At the r2SCAN level, Mg₂N₃Sb (space group No. 15) shows a mean distance from the Sb site to its 5 nearest neighbours of 2.075 Å.